Computed values

formula  system  functional  remark  ground-state Bader charge of F [e]  Bader charge on core-ionised F, counting the hole's positive charge [e]  ΔN_Bader of the adsorbate (core-hole state minus ground state, overestimates charge transfer)  range of initial-state F 1s core-level shifts among like atoms (max − min) [eV]
OH-terminated m-HfO₂(001) (7.6 bridging OH nm⁻²)  F atom (in F5Mo; bonded to Mo; accepting an H bond from O; one of 4 alike) of reacted MoF6 (split into F5MoO (with O from the slab, on Hf) and F (on Hf)), coverage 0.95 per nm²  r2SCAN on r2SCAN+rVV10 geometries  other products may be lower  -0.62  0.04  0.23  0.10